First-principles data

SrRhZnIn in R3m, (11-20) surface, 8.8 Å film
functional: HSEsol
workfunction: 3.46 eV

Ca2GaAl2 in C2/m, (010) surface, 6.7 Å film
functional: HSE06
workfunction: 3.43 eV

Ta-Mo compound Ta4Mo3 in R3m, #160, (11-20) surface plane, 11.3 Å slab
functional: HSE06
workfunction: 4.78 eV

Ti-Zn-Al compound Ti5Zn4Al in P4/mmm, #123, (110) surface plane, 7.9 Å slab
functional: r2SCAN
remark: doubtful
workfunction: 3.87 eV